GGA-PBEsol run on Ge2BiSbTe4Se (Cm, no. 8) (remark: doubtful: the cell and its end members may not have kept one structure) finished: mixing energy relative to Ge2BiSbTe5 and Ge2BiSbSe5 in the Cm structure = 0.404 meV atom⁻¹